Calculated properties

Q: What does r2SCAN+rVV10 give for Bi4Se3S3 (space group Pmn21)?
A: The density is 7.17 g/cm³, the energy above competing phases is 13 meV/atom and the cohesive energy is 3.19 eV/atom.

Q: What does r2SCAN+rVV10 give for Sr(OH)2 (space group P63mc)?
A: The density is 3.61 g/cm³, the energy above competing phases is 123 meV/atom and the cohesive energy is 4.35 eV/atom.

Task: estimate the r2SCAN result for MgAl2P2 (space group P6_3/mmc, hexagonal).
Answer: density 2.39 g/cm³, energy above competing phases 106 meV/atom and cohesive energy 3.70 eV/atom

Experimentally, ZrO2 (phase not stated) has a density of 5.89 g/cm³ and a cohesive energy of 7.573 eV per atom (heats of formation).
Task: estimate the PBE result for zirconium dioxide (ZrO2) (space group C2/c, monoclinic).
Answer: density 5.14 g/cm³, energy above competing phases 37 meV/atom and cohesive energy 7.53 eV/atom